Calculated properties

- Co [Fm-3m], (001) surface, 19.3 Å film: vdW-DF-cx net spin moment 1.61 μB/atom